First-principles data

Compound & Symmetry & System & Method & Remark & Isotropic component of the ⁹¹Zr hyperfine tensor [MHz] \\
\hline
monoclinic ZrO2 & P21/c & vacancy of O, charge -1, spin 1/2, on the O site with 4 Zr at a mean 2.21 Å, about C1 symmetry, nucleus: Zr with 7 O at 2.05 to 2.29 Å, 5.81 Å from the atom with the most spin & PBEsol on HSE06 geometries & hardly checked against measurements for such a metal; much of the isotropic part may be the PAW potential's error; the isotropic part is numerically unsure by about 3 MHz; the orbital term is left out, and may be large; the isotropic part lacks core polarization & -10.5 \\
HfZrO4 & Pc & C on O's site next to a vacancy of O, polar orthorhombic phase, Hf and Zr in alternate (001) planes, charge +3, spin 1/2, on the O site with 1 Hf and 2 Zr at a mean 2.11 Å and the O site with 2 Hf and 1 Zr at a mean 2.11 Å, about C1 symmetry, nucleus: Zr with 7 O at 2.09 to 2.29 Å, 3.18 Å from the atom with the most spin & PBEsol on HSE06 geometries & the isotropic part is numerically unsure by about 3 MHz; the isotropic part lacks core polarization & -23.8 \\
α-quartz SiO2 & P3221 & Zr on Si's site next to interstitial O, charge +2, spin 1, about C1 symmetry, nucleus: Zr with 5 O at 1.89 to 2.36 Å, part of the defect, 3.45 Å from the atom with the most spin & PBEsol on HSE06 geometries & the isotropic part is numerically unsure by about 3 MHz; the isotropic part lacks core polarization & 0.95 \\
ZrSiO4 & I41/amd & N on O's site, charge 0, spin 1/2, about Cs symmetry, nucleus: Zr with 7 O at 2.12 to 2.30 Å and 1 N at 2.19 Å, 2.19 Å from the atom with the most spin & PBEsol on HSE06 geometries & the isotropic part is numerically unsure by about 3 MHz; the isotropic part lacks core polarization & 11.9 \\